Calculated properties

[r2SCAN+rVV10 and r2SCAN] Ba3SrCa2S6 (barium strontium calcium sulfide) in C2/m, no. 12: hole Fröhlich coupling constant = 2.37, binding energy of the hole polaron = 87 meV, hole-polaron mass m_pol = 1.2 mₑ, averaged LO-phonon energy ELO = 35 meV
[r2SCAN+rVV10 and r2SCAN] δ-GaSe in P63mc: hole Fröhlich coupling constant = 0.534, binding energy of the hole polaron = 17 meV, hole-polaron mass m_pol = 0.39 mₑ, averaged LO-phonon energy ELO = 31 meV